Computed values

When BaSr2O3 (space group P-3m1) is calculated with HSE06, the calculated band gap Eg is 4.2 eV.

When Sb4S5 (space group P21) is calculated with rVV10 (remark: doubtful), the electron band mass is 0.72 m0.